ordered AlP₀.₅As₀.₅ (space group P6̄m2, hexagonal), Ge at the As position (Ge_As), substituted fraction x = 1/9 | PBEsol | electronic DOS in a window of about ±0.4 eV centered on the Fermi energy: 0.213 states/eV per atom
Hf6VC7 (space group C2/m), neutral Hf vacancy (site 3 of 3), 42-atom cell | HSE06 (remark: doubtful: the average over energy may be far from the value at the Fermi level itself, and can even change the other way) | electronic DOS in a window of about ±0.4 eV centered on the Fermi energy: 0.154 states/eV per atom
MnAl (space group Pm-3m), Be substituting for Mn, 12.5% Be | HSE06 | electronic DOS in a window of about ±0.4 eV centered on the Fermi energy: 0.249 states/eV per atom | spin polarization near the Fermi level: -58.06 % | net spin magnetisation per cell: 24.37 μB | largest local spin magnetic moment μ_spin: 3.822 μB
Rh5AuIn4 (space group P4/mmm) | r2SCAN | electronic DOS in a window of about ±0.4 eV centered on the Fermi energy: 0.496 states/eV per atom
HfTi₃CN₃ (space group Amm2, orthorhombic), neutral missing C atom (V_C), calculated in a cell of 32 atoms | HSEsol | electronic DOS in a window of about ±0.4 eV centered on the Fermi energy: 0.305 states/eV per atom
Rh-Ni-Cu-Al compound RhNiCu₂Al₄ (space group C2, monoclinic) | LDA | electronic DOS in a window of about ±0.4 eV centered on the Fermi energy: 0.315 states/eV per atom
V-Co compound VCo₇ (space group P6̄m2, hexagonal), Pt at the Co position (Pt_Co) (site 2 of 3), substituted fraction x = 1/21 | r²SCAN+rVV10 (remark: doubtful) | electronic DOS in a window of about ±0.4 eV centered on the Fermi energy: 0.799 states/eV per atom | spin polarization near the Fermi level: -61.68 % | net spin magnetisation per cell: 26.14 μB | largest local spin magnetic moment μ_spin: 1.945 μB
FeY₈Sb₃Se₄ (space group R3̄m, rhombohedral) | r2SCAN | electronic DOS in a window of about ±0.4 eV centered on the Fermi energy: 0.488 states/eV per atom
cobalt manganese oxide (Co₂Mn₃O₈) (space group C2/m, monoclinic), neutral Mn-on-Co antisite defect (Mn_Co), calculated in a cell of 26 atoms | PBEsol (remark: doubtful: the moment doesn't fit the electron count, so bands are partly filled on this k-mesh) | electronic DOS in a window of about ±0.4 eV centered on the Fermi energy: 0.433 states/eV per atom | spin polarization near the Fermi level: 25.82 % | net spin magnetisation per cell: 4.191 μB | largest local spin magnetic moment μ_spin: 3.327 μB
sodium barium phosphide (NaBa₃P) (space group P6₃/mmc, hexagonal) | r2SCAN | electronic DOS in a window of about ±0.4 eV centered on the Fermi energy: 0.941 states/eV per atom
potassium silver fluoride (K₃Ag₂F₇) (space group Ccce, orthorhombic), neutral missing K atom (V_K) (9-fold site), calculated in a cell of 24 atoms | HSE06 | electronic DOS in a window of about ±0.4 eV centered on the Fermi energy: 0.156 states/eV per atom
tantalum niobium vanadium carbide (Ta₃Nb₂VC₆) (space group P3m1, trigonal), Ti at the Ta position (Ti_Ta) (site 2 of 3), substituted fraction x = 1/12 | r²SCAN+SOC (remark: doubtful: the cells may differ in a second way, such as a distortion that only some of them made, so their differences needn't come from the stated change) | electronic DOS in a window of about ±0.4 eV centered on the Fermi energy: 0.352 states/eV per atom
MgPt4Zn2Ge (space group P4/mmm), Ni substituting for Zn (next to 4 Ge and 8 Pt), 25% Ni | SCAN+rVV10 | electronic DOS in a window of about ±0.4 eV centered on the Fermi energy: 0.320 states/eV per atom | spin polarization near the Fermi level: -25.75 % | net spin magnetisation per cell: 1.037 μB | largest local spin magnetic moment μ_spin: 0.830 μB
Ta-Nb-Co-Cu compound TaNbCo₂Cu₂ (space group Cm, monoclinic), neutral Co-on-Nb antisite defect (Co_Nb) (next to 3 Co, 9 Cu, 1 Nb and 3 Ta), calculated in a cell of 36 atoms | r²SCAN+rVV10 | electronic DOS in a window of about ±0.4 eV centered on the Fermi energy: 1.033 states/eV per atom
La-Ir-Ga compound La₃Ir₃Ga₂ (space group P2₁/m, monoclinic), neutral missing Ir atom (V_Ir) (8-fold site), calculated in a cell of 32 atoms | SOGGA | electronic DOS in a window of about ±0.4 eV centered on the Fermi energy: 0.693 states/eV per atom
La-Pd-Al compound LaPd₅Al₂ (space group I4/mmm, tetragonal) | r2SCAN | electronic DOS in a window of about ±0.4 eV centered on the Fermi energy: 0.283 states/eV per atom
zirconium nickel silicide (ZrNi₂Si₂) (space group I4/mmm, tetragonal), Li at the Si position (Li_Si), substituted fraction x = 1/10 | PBEsol | electronic DOS in a window of about ±0.4 eV centered on the Fermi energy: 0.642 states/eV per atom
BiInNi2O6 (space group R3), Sn substituting for Bi, 1 in 4 | HSE06 | electronic DOS in a window of about ±0.4 eV centered on the Fermi energy: 0.088 states/eV per atom | spin polarization near the Fermi level: 99.86 % | net spin magnetisation per cell: 15 μB | largest local spin magnetic moment μ_spin: 1.743 μB
Sc6IrCo5 (space group Cmmm) | vdW-DF-cx | electronic DOS in a window of about ±0.4 eV centered on the Fermi energy: 0.554 states/eV per atom | spin polarization near the Fermi level: 4.78 % | largest local spin magnetic moment μ_spin: 0.269 μB
Ca4In3 (space group R-3) | r²SCAN+SOC | electronic DOS in a window of about ±0.4 eV centered on the Fermi energy: 0.474 states/eV per atom
Au-Cu-Sn compound AuCu₂Sn₃ (space group P3̄m1, trigonal), Ge at the Sn position (Ge_Sn) (site 2 of 3), substituted fraction x = 1/18 | HSE06 | electronic DOS in a window of about ±0.4 eV centered on the Fermi energy: 0.267 states/eV per atom
strontium titanium rhodium oxide (Sr₃Ti₂RhO₉) (space group P3̄m1, trigonal), Bi at the Ti position (Bi_Ti), substituted fraction x = 1/6 | v2-sregTM | electronic DOS in a window of about ±0.4 eV centered on the Fermi energy: 0.249 states/eV per atom | spin polarization near the Fermi level: -36.95 % | net spin magnetisation per cell: 2.009 μB | largest local spin magnetic moment μ_spin: 0.384 μB
NbVMo2B4 (space group Amm2), C substituting for B (site 1 of 3), 1 in 12 | PBEsol | electronic DOS in a window of about ±0.4 eV centered on the Fermi energy: 0.424 states/eV per atom
yttrium ruthenium gallium boride (YRu₂Ga₂B) (space group P4/mmm, tetragonal), Au at the Ru position (Au_Ru), substituted fraction x = 1/8 | HSE06 | electronic DOS in a window of about ±0.4 eV centered on the Fermi energy: 0.266 states/eV per atom